Simulation summary

monoclinic hafnium(IV) oxide, Mg–Ta defect pair (MgHf–TaHf), charge -2, spin 1/2, about C1 symmetry, nucleus: Ta with 7 O at 1.98 to 2.25 Å, part of the defect and with the most spin by r2SCAN on HSE06 geometries (remark: transition-metal guests' couplings missed their lab check; the orbital term is left out, and may be large; the isotropic part lacks core polarization; in a test radical the isotropic part was over 25% off the all-electron value) -> axial ¹⁸¹Ta hyperfine coupling b (A∥ = a + 2b) -57.3 MHz
OH-terminated α-cristobalite SiO₂(101) with 4.9 single Si-OH groups per nm², band of the O-H stretch of weakly hydrogen-bonded OH bonded to Si (one mode per cell) at the reacting site after the step O-H* + Hf(OiPr)4 → O-Hf(OiPr)3* + iPrOH, computational cell 1.6 nm² in area by r2SCAN+rVV10 (remark: the product may have lower forms) -> mean length of the stretching bonds 0.966 Å, Cartesian force constant between the bond's two atoms (along the bond) 48.2 eV/Å², hydrogen-bond length from H to O 2.47 Å
reaction MoO2(acac)2* + H* → MoO2(acac)* + Hacac* on Mo(110) precovered with 4.6 H per nm², 1.75 nm² cell, Hacac: acetylacetone (enol), acac: acetylacetonate by harmonic transition-state theory on r2SCAN+rVV10//rev-vdW-DF2 (remark: the same calculation in rev-vdW-DF2 missed its lab check on clean surfaces' barriers; an adsorbed state may be short-lived; the barrier may be too high, as the path starts above the reactants' lowest state; the barrier may be too low, as DFT didn't follow the whole path; a lower path may have been missed; only an estimate, as no saddle converged; may be too fast, as any rise to the separated fragments isn't counted) -> log10 of the forward rate constant in s⁻¹ (200 °C, per site at unit coverages) -9.5, log10 of the forward rate constant in s⁻¹ (300 °C, per site at unit coverages) -5.4, log10 of the forward rate constant in s⁻¹ (400 °C, per site at unit coverages) -2.5
HF₂⁻ attack on Si(OH)F₂-OH in aqueous solution with Si–O bond cleavage, 3 extra explicit H2O, [etchant] = 1 M, associative pathway by ωB97M-V/SMD//B3LYP-D4 (remark: this method missed its lab check) -> electronic energy of the third transition state relative to the separated reactants (Si-O breaks) -41.8 kJ/mol, electronic energy of the product complex relative to the separated reactants -96.6 kJ/mol
dissociation step *RhCl(PF₃)₂ → *RhCl(PF₃) + *PF₃ on Zn/Rh(111) with 15.9 Zn atoms per nm² already on the surface, slab area 1.57 × 10⁻¹⁴ cm² per cell by harmonic transition-state theory on optB88-vdW//rev-vdW-DF2 (remark: the same calculation in rev-vdW-DF2 missed its lab check on clean surfaces' barriers; no saddle was found on the path; may be too fast, as any rise to the separated fragments isn't counted) -> log10 of the reaction probability per collision from the gas (300 °C) 0.0
INT3 of HF₂⁻ attack on the Si-N bond of the Si₃N₄ cluster model Si(NHSiH₃)₂(OH)-NHSiH₃ in aqueous solution, 3 further explicit waters, etchant at 1 mol/L, associative path; at this point: adduct by ωB97M-V/SMD//B3LYP-D4 -> Si-N Wiberg bond order (bond to the leaving group) 0.42, intrinsic atomic orbital charge on the central Si 1.79 e, intrinsic atomic orbital charge on the leaving N -0.94 e, Si-F Wiberg bond order (new bond) 0.46
thermal (plasma-free) ALD of Ni on Ni(111), NiCl₂ + N₂H₄ chemistry, doses: 10 Pa for 2 s then 100 Pa for 10 s, with 5 s purges by a mean-field microkinetic model on RPBE//rev-vdW-DF2 (worse than guessing on published processes) (remark: this model missed its lab check; growth may be false or begin too cold, as the functionals may put it too far downhill; saturation is unsure, as dense layers rebuild the surface; no growth of Ni; not yet steady) -> net Ni growth per cycle (100 °C) 0.00 atoms/nm²
dissociation of adsorbed CH₃CH₂OH into adsorbed CH₂CH₂OH and H on Cl-precovered Ru(0001) (5.9 Cl atoms per nm²), slab area 1.02 × 10⁻¹⁴ cm² per cell by harmonic transition-state theory on optB88-vdW//rev-vdW-DF2 (remark: the same calculation in rev-vdW-DF2 missed its lab check on clean surfaces' barriers; the barrier may be too high, as the path starts above the reactants' lowest state; any barrier to entering the layer is left out) -> log10 of the reaction probability per collision from the gas (300 °C, if the layer doesn't block it) -2.6
amorphous indium gallium zinc oxide with an atomic ratio of In:Ga:Zn = 3:1:1, Ga atom (bonded to 4 O; 3.03 Å from the defect) at an O vacancy with one H 3.6 Å away (charge -1; as H on metal; the missing O was bonded to 3 In; the metals nearest to the vacant site are Ga at 1.7 Å, In at 1.7 Å, In at 2.3 Å, In at 3.1 Å and In at 3.1 Å) by HSE06 on r2SCAN geometries (remark: such values missed their lab check; a learned potential made the glass; it may ionize in a larger cell; metals trap two of the electrons, and in HSE06 such forms are almost never as stable as charge +1; the sign means little, as η is near 1) -> quadrupole coupling C_Q of ⁷¹Ga -15.7 MHz
H-passivated AlN(0001), except at the reaction site, reaction AlCH3(g) + NH2* → NH(AlH(CH3))* (insertion in a surface bond) at a surface Al atom, H coverage of 3/4 monolayer, adjacent Al-H group, surface supercell of 1.00 nm² by r2SCAN+rVV10 (remark: the surface rearranged as it relaxed) -> length of the new Al-N bond in the product 1.78 Å, length of the new Al-H bond in the product 1.78 Å
CH₃OH adsorbed on (111)-oriented iridium after prior adsorption of 1.9 C₅H₅ groups per nm², slab area 1.61 × 10⁻¹⁴ cm² per cell by optB88-vdW//rev-vdW-DF2 (remark: the same calculation in rev-vdW-DF2 missed its lab check on clean surfaces; the layer has a lower arrangement that the search missed; the clean surface's cell may differ in width; it binds differently on the clean surface) -> change in adsorption energy from the clean surface (positive if weaker) 0.10 eV
the reaction NiCp2* → Ni(Cp)* + (Cp)* on Al-terminated Ni2Al3(10-11) by r2SCAN+rVV10//rev-vdW-DF2 (remark: this method puts whole depositions too far uphill) -> reaction energy (each species adsorbed separately) -3.32 eV
amorphous indium gallium zinc oxide with an atomic ratio of In:Ga:Zn = 1:4:1, O atom (bonded to 1 In, 1 Ga and 1 Zn at 1.82 to 2.11 Å), quenched structure 5, no defects by r2SCAN with semicore states (remark: such values missed their lab check; a learned potential made the glass) -> quadrupole coupling C_Q of ¹⁷O 5.33 MHz
Ta(NtBu)(NEt2)3 adsorbed on Si(100)-(2×1), with one NH2 and one H on each dimer, and every NH2 on the same side of the row, coverage 0.42 per nm², intact by r2SCAN+rVV10 -> deformation energy of the surface 0.05 eV, deformation energy of the adsorbate 0.08 eV, interaction energy of the deformed adsorbate and surface -0.99 eV, nonlocal dispersion term of the adsorption energy -0.69 eV
gas-phase dissociative ionization e⁻ + MnCp(CO)(SMe2) → MnCp(SMe2)⁺ + CO + 2 e⁻ by r2SCAN-D4//ωB97X-D3(BJ) (remark: not checked against measurements) -> thermochemical threshold energy at 0 K 6.72 eV